Computed values

| Compound | Space group | System | Theory | Remark | Result |
|---|---|---|---|---|---|
| glassy Ga2O3 | - | O atom (bonded to 2 Ga at 1.84 to 1.90 Å), quenched sample no. 6, free of defects | r2SCAN meta-GGA | such values missed their lab check; a learned potential made the glass | C_Q (e²qQ/h) of ¹⁷O -4.69 MHz; quadrupolar asymmetry parameter ηQ 0.72 |
| gallium(III) nitride (GaN) | P63mc | Fe_Ga at a perfect a-type screw dislocation in the basal plane, Burgers vector 1/3⟨11-20⟩, line along ⟨11-20⟩, core structure: shuffle set, in the middle of a six-membered ring, one defect per 12.7 Å of line | HSE06 on r2SCAN geometries | not checked against measurements | ground-state charge of the core-segregated defect with EF at the middle of the band gap 0.00 e; most stable charge state in the bulk with the Fermi level at mid-gap 0.00 e; charge transition level ε(+1/0) at the dislocation core, relative to the bulk VBM 0.40 eV; charge transition level ε(0/-1) at the dislocation core, relative to the bulk VBM 2.13 eV; bulk defect level (0/-1) above Ev 2.73 eV |
| sinoite (disilicon dinitride oxide) | - | complex of nitrogen-site carbon and silicon-site boron, charge -1, spin 1/2, about C1 symmetry, nucleus: O with 1 B at 1.49 Å and 1 Si at 1.59 Å, 2.56 Å from the atom with the most spin | DD-PBE0 on HSE06 geometries | - | isotropic ¹⁷O hyperfine constant A_iso -14.9 MHz; ¹⁷O anisotropic HFCC A_aniso (A∥ = A_iso + 2A_aniso) -4.39 MHz; ¹⁷O quadrupole coupling constant -6.47 MHz; integrated spin magnetization in the atom's Voronoi volume 0.026 electrons |
| the reaction SiH3N(CH3)2* → N(CH3)2* + SiH3* on Si-terminated PtSi(011) (axes b < a < c) precovered with 3.8 CH3 per nm² | - | 1.58 nm² cell | harmonic transition-state theory on r2SCAN+rVV10//rev-vdW-DF2 | the same calculation in rev-vdW-DF2 missed its lab check on clean surfaces' barriers; any barrier to entering the layer is left out; may be too fast, as any rise to the separated fragments isn't counted | log10(reaction probability per collision from the gas) at 300 °C, site blocking by the layer ignored 0.0 |
| titanium diffusion along the (11-22)[1-100] symmetric tilt grain boundary in hexagonal close-packed ruthenium | - | - | RPBE | the same calculation in r2SCAN missed its lab check | Q = E_f + Em along [1-100] (E_f = 0 if no defect must form) 3.88 eV; Q = E_f + Em along [11-2-3] (E_f = 0 if no defect must form) 3.32 eV; change in diffusion activation energy from bulk to boundary (direction of lowest activation energy) -1.40 eV; activation energy in the easiest direction minus the bulk value, plus the segregation energy -1.68 eV |
| ruthenium(IV) oxide (RuO2) | P42/mnm | boron in an interstitial position, lowest-energy site, B coordinated by 4 O, B from B2H6 with H2 released | r2SCAN+rVV10 on rescaled r2SCAN geometries | not checked against measurements; run without spin, though r2SCAN would give the crystal moments | heat of solution without zero-point correction -1.98 eV; dissolution energy with r2SCAN zero-point correction -2.27 eV |
| monoclinic hafnia | - | complex of hafnium-site tin and hafnium-site lutetium, charge +1, spin 1, about C1 symmetry, nucleus: Sn with 6 O at 2.00 to 2.14 Å, part of the defect, 4.49 Å from the atom with the most spin | DD-PBE0 on HSE06 geometries | the isotropic part lacks core polarization | isotropic ¹¹⁹Sn hyperfine coupling constant A_iso 52.6 MHz; A_dip(¹¹⁹Sn) (A∥ = A_iso + 2A_dip) 3.04 MHz |
| MgAl2O4 spinel | Fd-3m | interstitial Si | r2SCAN with HSE06 band edges | a lower state may be missing; the guest may have taken a host atom's site | maximum stable charge state, q_max 4 e |
| α-Al2O3 | R-3c | Te on O's site, net spin 1 μB at charge +3 and 0 μB at charge +2, in a metastable form at charge +2 | r2SCAN meta-GGA | one charge is never the lowest (negative U); from an extrapolated curve; such barriers missed their lab check, and real ones can be far lower | Eb,n (classical, CC diagram, q = +3 before capture) 1.61 eV |
| the gas-phase dissociation Mo(C2H4)(CO)3 → Mo(CO)3 + C2H4 | - | - | CCSD(T)//ωB97X-D3(BJ) | not checked against measurements | ΔE_diss(0 K) 1.26 eV |
| cyclo[CH(CH3)CH2N(CH3)2SiHO]* + * → cyclo[CH(CH3)CH2N(CH3)2SiO]* + H* over Ni(111) | - | - | harmonic transition-state theory on RPBE//rev-vdW-DF2 | - | log10 of the rate constant of the forward reaction in s⁻¹ at 200 °C 13.0; log10 of the rate constant of the forward reaction in s⁻¹ at 300 °C 13.0; log10 of the rate constant of the forward reaction in s⁻¹ at 400 °C 13.0; log10 of the site-normalized backward rate constant in s⁻¹ at unit coverages, 300 °C 9.9 |
| HZO (HfZrO4) | Pc | complex of hafnium-site silicon and hafnium-site silicon, polar orthorhombic phase, Hf and Zr in alternate (001) planes, charge 0, C1 symmetry, local vibrational mode: the 3rd highest of 3 found about its light atoms, mostly of atoms other than the defect's Si and Si | HSE06 at r2SCAN's lattice | its lab check passed, but had no case like this; may lie within the host's longitudinal optical band | harmonic wavenumber for a supercell of 96 lattice sites with single-k-point sampling 808 1/cm |
| Cl migration from CuCl* onto adsorbed Al(CH3CH(CH2)CH3)3, leaving Al(CH3CH(CH2)CH3)3Cl* and Cu*, at the Al/Cu-terminated η2-CuAl(001) surface with axes b < c < a | - | - | rev-vdW-DF2 | this method puts whole depositions too far uphill; a pose with a barely broken bond is lower | ΔrE for separately adsorbed species 0.31 eV |
| IGZO (InGaZnO4) | P2/m | complex of the gallium vacancy and gallium-site aluminum, Ga and Zn ordered in rows, charge -3, C1 symmetry, local vibrational mode: the highest of 2 found about its light atoms, mainly a stretch of O-Al | r2SCAN meta-GGA | its lab check passed, but had no case like this | vibrational frequency in the harmonic approximation 819 1/cm; harmonic vibrational frequency with ¹⁸O substituted for ¹⁶O at an O site 1.75 Å from the defect Al atom 789 1/cm |
| the gas-phase dissociation c-C4H3F5 → C4H3F4 (SMILES F[C]1CC(F)C1(F)F) + F | - | parent molecule: 1,1,2,2,3-pentafluorocyclobutane | CCSD(T)//ωB97X-D3(BJ) | not checked against measurements | ΔE_diss(0 K) 5.09 eV |
| trinickel silicide (Ni3Si) | Pm-3m | single additional Mn atom, in a Ni site, the original Ni pushed off it | r2SCAN meta-GGA | - | net Bader charge of manganese 0.76 e; local magnetic moment on Mn 3.40 μB; Ω_rel 22.3 Å^3; shortest Mn-Ni interatomic distance 2.49 Å; shortest Mn-Si interatomic distance 2.60 Å |
| gaseous (SiMe2O)3 | - | name: hexamethylcyclotrisiloxane | G0W0@ωB97X-D3(BJ)//ωB97X-D3(BJ) | - | ionisation energy of occupied level 1, counted from the highest, degenerate levels grouped 10.0 eV; ionisation energy of occupied level 2, counted from the highest, degenerate levels grouped 10.7 eV; ionisation energy of occupied level 3, counted from the highest, degenerate levels grouped 11.8 eV; ionisation energy of occupied level 4, counted from the highest, degenerate levels grouped 12.5 eV; ionisation energy of occupied level 5, counted from the highest, degenerate levels grouped 12.5 eV; ionisation energy of occupied level 6, counted from the highest, degenerate levels grouped 13.3 eV |
| Ruddlesden-Popper Ba4Ti3O10 | - | (001) film at -2% biaxial strain, space group Fmm2, the ideal Ruddlesden-Popper cell's axes a ≤ b, single domain at 0 K and fixed strain | DFT (PBEsol) | the same calculation in r2SCAN+rVV10 missed its lab check; functionals disagree on whether it's polar; the soft mode is very sensitive to the pseudopotentials; the cell is polar, so this may be a frozen ferroelectric's response | average total (electronic + ionic) dielectric constant 311; static relative permittivity along the film normal 60.8; static dielectric constant along a 437; static dielectric constant along b 437; static εr along c 60.8 |
| bixbyite In2O3 | Ia-3 | Mo on In's site next to Si on In's site, charge +2, spin 1, on the In site with 6 O at a mean 2.19 Å and the In site with 6 O at a mean 2.19 Å, about C1 symmetry, nucleus: In with 6 O at 2.15 to 2.37 Å, 3.3 Å from the atom with the most spin | r2SCAN on HSE06 geometries | - | CQ(¹¹⁵In) 192 MHz; integrated spin magnetization in the atom's Voronoi volume 0.017 electrons |
| rutile germania | - | germanium-site osmium, total magnetization (μB): 3 for q = +1, 2 for q = 0 | r2SCAN meta-GGA | the spin is unsure; such values missed their lab check | E(q = +1, Req of q = 0) − E(q = +1, Req of q = +1) 0.66 eV; Huang–Rhys factor for lattice relaxation after the charge-state change 0 → +1, evaluated in charge state +1 9.4; effective vibrational quantum ħΩ at charge +1 along the generalized coordinate Q between charge states +1 and 0 58 meV; E(q = 0, Req of q = +1) − E(q = 0, Req of q = 0) 0.66 eV; Huang–Rhys factor for lattice relaxation after the charge-state change +1 → 0, evaluated in charge state 0 9.3; effective vibrational quantum ħΩ at charge 0 along the generalized coordinate Q between charge states +1 and 0 58 meV |
| reaction Cu(dmap)2(g) + [AlCl3]2(g) + 3 H2(g) → CuAl2(s) + Hdmap(g) + CH3N(CH3)CH2C(CH3)O(g) + 6 HCl(g) | - | Hdmap: 1-dimethylamino-2-propanol, dmap: 1-dimethylamino-2-propoxide | RPBE//rev-vdW-DF2 | this method missed its lab check, putting depositions too far uphill | reaction energy (electronic) 5.14 eV; reaction free energy ΔG(T = 200 °C, pi = 1 bar for each gas) 2.55 eV; reaction free energy ΔG(T = 300 °C, pi = 1 bar for each gas) 2.03 eV; reaction free energy ΔG(T = 400 °C, pi = 1 bar for each gas) 1.51 eV |
| amorphous phase of In-Ga-Zn-O with 1:4:1 cation stoichiometry | - | O atom (bonded to 1 In and 2 Ga; to 2 In and 2 Ga without the defect; 2.48 Å from the defect) at interstitial H (charge -1; as a hydroxyl; nearest metals Ga at 2.4 Å, In at 2.4 Å, Ga at 2.5 Å, Zn at 2.6 Å and Ga at 2.7 Å) | LAK on r2SCAN geometries | such values missed their lab check; a learned potential made the glass; metals trap two of the electrons, and in HSE06 such forms are almost never as stable as charge +1 | C_Q (e²qQ/h) of ¹⁷O 4.59 MHz |
| amorphous Ga-Zn-O with Ga:Zn = 1:1 | - | O atom (bonded to 1 Ga and 2 Zn; 2.89 Å from the defect) at an O vacancy (charge 0; the missing O was bonded to 2 Ga and 1 Zn; nearest metals Ga at 1.5 Å, Ga at 1.6 Å, Zn at 2.3 Å, Zn at 3.3 Å and Ga at 3.6 Å) | HSE06 on r2SCAN geometries | such values missed their lab check; a learned potential made the glass | C_Q (e²qQ/h) of ¹⁷O 6.08 MHz |
| O-covered Pd(111) at a coverage of 22.9 O atoms/nm², starting from the clean surface | - | reaction O(g) → O(surface), lateral cell area of 0.79 nm² | r2SCAN+rVV10 | this method missed its lab check; a rebuilt layer, which a real surface needn't reach; its electronic state is in doubt; r2SCAN+rVV10's magnetism here may be an artefact | average reaction energy from zero to this coverage -3.67 eV |